First-principles data

BiAsO₄ in P2₁/c was studied in r2SCAN, where its magnetic moment equals 0.00 μB per atom.

Within HSE06, BaMgSi in Pnma is found to have a magnetic moment of 0.00 μB per atom.

DyCu4Zn2 in I4/mmm was studied in r2SCAN (remark: 4f moments left out), where its magnetic moment equals 0.00 μB per atom.

BaZnAsH in P4/nmm was studied in r2SCAN+rVV10, where its magnetic moment equals 0.00 μB per atom.

Ba₂HfO₄ in I4/mmm was studied in r2SCAN0, where its magnetic moment equals 0.00 μB per atom.

Within r2SCAN, Mg₃Ag₂Ga₉ in Immm is found to have a magnetic moment of 0.00 μB per atom.

CdInSbSe in R3m was studied in HSE06+D3, where its magnetic moment equals 0.00 μB per atom.

Within r2SCAN, DyMg₅Bi₄ in P-3m1 (remark: 4f moments left out) is found to have a magnetic moment of 0.00 μB per atom.

As measured, Ni3Ga (Pm-3m) has a saturation moment per atom of 0.122 μB (doped with 1 at.% Fe; printed per Fe atom, magnetization). Ni₃Ga in Pm-3m was studied in r2SCAN, where its magnetic moment equals 0.24 μB per atom.

Within r2SCAN, Fe₇GaAl₄ in Cm (remark: the magnetic order is undecided) is found to have a magnetic moment of 0.00 μB per atom.

Within r2SCAN, CaRh2Si in Pnma is found to have a magnetic moment of 0.00 μB per atom.

Within r2SCAN+rVV10, Pr₂CuBi₄ in P-4m2 (remark: 4f moments left out) is found to have a magnetic moment of 0.00 μB per atom.